Simulation summary

PBE gives neutral Vac_O (site 1 of 4) in V2O5 (space group Pnma, No. 62) (28-site supercell) a largest shift of a host atom of 1.335 Å.

PBE+D3 predicts that a two-dimensional crystal of matlockite-type BiOI (2 monolayers) has an electron affinity of 4.63 eV.